{"formula": "CaV2TeO8", "sg": "C2/m", "xc": "r²SCAN", "atomic volume [Å³ per atom]": 15}
{"formula": "NaSiON", "sg": "Pca21", "xc": "r²SCAN", "atomic volume [Å³ per atom]": 12}